DFT results

W self-adatom on W(110) with 25 at.% Cr in the outermost layer; GGA-PBEsol (remark: the added element's arrangement is assumed); shortest interatomic distance to W at the top of the lowest hopping barrier: 2.38 angstrom; height h at the TS of the most favorable hop, above the top atom of the clean surface: 1.87 angstrom; Bader charge at the transition state for the most favourable hop: -0.15 e; adatom local spin magnetic moment, magnitude, by Hirshfeld analysis at the saddle of the minimum-barrier hop: 0.00 Bohr magnetons
single antimony adatom on bare WC(0001) ending in W; r²SCAN+rVV10; d$_{min}$(adatom–W) at the lowest-energy adsorption site: 2.68 angstrom; height above the topmost atom of the clean surface at the most stable adsorption site: 2.21 angstrom; QTAIM (Bader) charge at the minimum-energy site: -0.34 e; absolute Hirshfeld spin moment of the adatom at its most stable site: 0.00 Bohr magnetons